DFT results

| compound | case | method | remark | mean length of the stretching bonds [Å] |
|---|---|---|---|---|
| α-cristobalite SiO2(101) with 4.9 NH2 per nm² | band of the N-H stretch of weakly hydrogen-bonded NH2 bonded to Hf and Si (the higher in wavenumber of 2 such; one mode per cell) at the reacting site after the step N-H* + Hf(NEtMe)4 → N-Hf(NEtMe)3* + HNEtMe, 1.6 nm² cell | rev-vdW-DF2 | one of several forms of this termination; the product may have lower forms | 1.030 |